We ran r2SCAN on TaW [Fd-3m] and found that its volumetric mass density is 18.07 g/cm^3, its energy above the convex hull of competing phases is 39 meV atom⁻¹, its cohesive energy of the solid is 8.03 eV atom⁻¹ and its N(EF) is 0.73 per eV per atom.
We ran r2SCAN on BPt6 [C2/c] and found that its volumetric mass density is 19.50 g/cm^3, its energy above the convex hull of competing phases is 40 meV atom⁻¹, its cohesive energy of the solid is 5.85 eV atom⁻¹ and its N(EF) is 0.96 per eV per atom.
When Gd3OSn [Pnma] is calculated with r2SCAN, the volumetric mass density is 8.74 g/cm^3, the energy above the convex hull of competing phases is 94 meV atom⁻¹, the cohesive energy of the solid is 5.23 eV atom⁻¹ and the N(EF) is 0.47 per eV per atom.
We ran rev-vdW-DF2 on NbSSe [P-3m1] and found that its volumetric mass density is 5.54 g/cm^3, its energy above the convex hull of competing phases is 27 meV atom⁻¹ and its N(EF) is 1.00 per eV per atom.
When F12H12HfO4Rh [P-1] is calculated with r2SCAN+rVV10, the volumetric mass density is 3.35 g/cm^3, the energy above the convex hull of competing phases is 44 meV atom⁻¹ and the cohesive energy of the solid is 3.96 eV atom⁻¹.
We ran PBEsol on tetragonal AGS and found that its volumetric mass density is 4.79 g/cm^3 and its energy above the convex hull of competing phases is -71 meV atom⁻¹. When AgGaS2 (I-42d) is measured, the density is 4.58 g/cm³.
When CoGa4GeTb [P4/mmm] is calculated with r2SCAN, the volumetric mass density is 7.89 g/cm^3, the energy above the convex hull of competing phases is 37 meV atom⁻¹ and the N(EF) is 0.45 per eV per atom.
When C2F3LiN4Pr2 [C2/c] is calculated with r2SCAN+rVV10, the volumetric mass density is 4.84 g/cm^3 and the energy above the convex hull of competing phases is -1 meV atom⁻¹.
When CdPd2Si [P21] is calculated with r2SCAN, the volumetric mass density is 9.31 g/cm^3, the cohesive energy of the solid is 3.93 eV atom⁻¹ and the N(EF) is 0.224 per eV per atom.
We ran r2SCAN on L12 tantalum trialuminide and found that its volumetric mass density is 6.94 g/cm^3, its energy above the convex hull of competing phases is 178 meV atom⁻¹, its cohesive energy of the solid is 4.87 eV atom⁻¹ and its N(EF) is 0.52 per eV per atom. Measurements on TaAl3 (DO22, I4/mmm) find a cohesive energy of 4.79 eV per atom (derived from heat of formation). Measurements on TaAl3 (I4/mmm) find a density of 7.02 g/cm³ (298 K).
We ran r2SCAN on Ca3IrO6 [R-3] and found that its volumetric mass density is 4.91 g/cm^3, its energy above the convex hull of competing phases is -48 meV atom⁻¹ and its cohesive energy of the solid is 5.41 eV atom⁻¹.
When AgZn2InS4 [I-42m] is calculated with r2SCAN+rVV10, the volumetric mass density is 4.62 g/cm^3, the energy above the convex hull of competing phases is 17 meV atom⁻¹ and the cohesive energy of the solid is 3.43 eV atom⁻¹.
When Ba16Mn7ZrO32 [C2/m] is calculated with r2SCAN+U, the volumetric mass density is 6.34 g/cm^3 and the energy above the convex hull of competing phases is 20 meV atom⁻¹.
We ran r2SCAN+rVV10 on scandium tellurate [P321] and found that its volumetric mass density is 4.92 g/cm^3, its energy above the convex hull of competing phases is -72 meV atom⁻¹ and its cohesive energy of the solid is 5.88 eV atom⁻¹.
We ran r2SCAN+rVV10 on LiTe10Ti5 [P-1] and found that its volumetric mass density is 5.91 g/cm^3, its energy above the convex hull of competing phases is 1 meV atom⁻¹, its cohesive energy of the solid is 4.07 eV atom⁻¹ and its N(EF) is 0.51 per eV per atom.
When ScInS3 [Cmc21] is calculated with optB86b-vdW, the volumetric mass density is 3.66 g/cm^3 and the energy above the convex hull of competing phases is 51 meV atom⁻¹.
We ran r2SCAN+rVV10 on lithium beryllium silicate [Pc] and found that its volumetric mass density is 2.74 g/cm^3, its energy above the convex hull of competing phases is -37 meV atom⁻¹ and its cohesive energy of the solid is 5.79 eV atom⁻¹. In experiments on it, the density is 2.69 g/cm³ (liberite, measured specific gravity).
We ran r2SCAN+rVV10 on monocalcium aluminate [P21] and found that its volumetric mass density is 2.98 g/cm^3, its energy above the convex hull of competing phases is 36 meV atom⁻¹ and its cohesive energy of the solid is 6.36 eV atom⁻¹. In the lab, CaAl2O4 (monoclinic, P21/c) shows a density of 2.982 g/cm³.
When R-niobia is calculated with r2SCAN, the volumetric mass density is 4.50 g/cm^3, the energy above the convex hull of competing phases is 8 meV atom⁻¹ and the cohesive energy of the solid is 6.75 eV atom⁻¹. Experimentally, Nb2O5 (phase not stated) has a density of 4.47 g/cm³ (theoretical (fully dense)) and a cohesive energy of 6.79 eV per atom.
We ran r2SCAN+U on Co8Nb8NiO48Sr15 [P1] and found that its volumetric mass density is 5.62 g/cm^3.
We ran r2SCAN+rVV10 on LiPbInO4 [P4322] and found that its volumetric mass density is 6.97 g/cm^3, its energy above the convex hull of competing phases is 21 meV atom⁻¹ and its cohesive energy of the solid is 4.26 eV atom⁻¹.
When Al7Mg2 [P-31m] is calculated with r2SCAN, the volumetric mass density is 2.55 g/cm^3, the energy above the convex hull of competing phases is 37 meV atom⁻¹, the cohesive energy of the solid is 3.15 eV atom⁻¹ and the N(EF) is 0.38 per eV per atom.
We ran r2SCAN+rVV10 on Ag5Ga [C2/m] and found that its volumetric mass density is 10.08 g/cm^3, its energy above the convex hull of competing phases is 16 meV atom⁻¹, its cohesive energy of the solid is 3.15 eV atom⁻¹ and its N(EF) is 0.28 per eV per atom.
When BLaPdPt3 [P6/mmm] is calculated with r2SCAN, the volumetric mass density is 13.94 g/cm^3, the energy above the convex hull of competing phases is -28 meV atom⁻¹, the cohesive energy of the solid is 6.08 eV atom⁻¹ and the N(EF) is 0.32 per eV per atom.
We ran r2SCAN+rVV10 on CaPo [Fm-3m] and found that its volumetric mass density is 6.02 g/cm^3, its energy above the convex hull of competing phases is -429 meV atom⁻¹ and its cohesive energy of the solid is 3.96 eV atom⁻¹. Experimentally, CaPo (Fm-3m) has a density of 6.04 g/cm³ (halite type).
When CuIn2PSe2 [I-4m2] is calculated with r2SCAN, the volumetric mass density is 5.34 g/cm^3, the energy above the convex hull of competing phases is 8 meV atom⁻¹ and the cohesive energy of the solid is 3.35 eV atom⁻¹.
We ran r2SCAN+rVV10 on Ag2MgS4Si [Pc] and found that its volumetric mass density is 3.84 g/cm^3, its energy above the convex hull of competing phases is 16 meV atom⁻¹ and its cohesive energy of the solid is 3.94 eV atom⁻¹.
We ran r2SCAN on AlHf2Os3 [R-3m] and found that its volumetric mass density is 16.04 g/cm^3, its energy above the convex hull of competing phases is 185 meV atom⁻¹, its cohesive energy of the solid is 7.27 eV atom⁻¹ and its N(EF) is 0.78 per eV per atom.
We ran r2SCAN on Pd3S2Sb2 [C2/m] and found that its volumetric mass density is 7.31 g/cm^3, its energy above the convex hull of competing phases is 92 meV atom⁻¹, its cohesive energy of the solid is 3.69 eV atom⁻¹ and its N(EF) is 0.29 per eV per atom.
We ran r2SCAN on Ba2VSe4 [P21/m] and found that its volumetric mass density is 4.89 g/cm^3, its energy above the convex hull of competing phases is -8 meV atom⁻¹ and its cohesive energy of the solid is 4.44 eV atom⁻¹.
We ran r2SCAN on ReSeTe [P-1] and found that its volumetric mass density is 8.80 g/cm^3 and its cohesive energy of the solid is 4.42 eV atom⁻¹.
We ran r2SCAN on La2N [R-3m] and found that its volumetric mass density is 6.07 g/cm^3, its energy above the convex hull of competing phases is 25 meV atom⁻¹, its cohesive energy of the solid is 5.23 eV atom⁻¹ and its N(EF) is 0.48 per eV per atom.